At the r2SCAN+rVV10 level, a surface Al atom (bonded to 5 O, and to N of the adsorbate; 1.9 Å below the adsorbate-free surface's top heavy atom) beside intact adsorbed EtNH2 on amorphous Al2O3 with 7.2 OH per nm² (coverage 0.90 per nm²) (remark: one small patch, and a learned potential made the glass; the surface is metastable, as it has a lower form) shows a smallest bonded Al–O distance of 1.83 Å, a d<sub>max</sub>(Al–O) of 2.11 Å and an interatomic distance of the Al-N bond (substrate to adsorbate) of 2.03 Å.